DFT results

Q: What does r²SCAN+U give for NiTiO3 in P1?
A: The second-order elastic constant C11 is 342 GPa, the second-order elastic constant C12 is 135 GPa, the second-order elastic constant C13 is 156 GPa, the second-order elastic constant C22 is 295 GPa, the second-order elastic constant C23 is 125 GPa and the second-order elastic constant C33 is 334 GPa.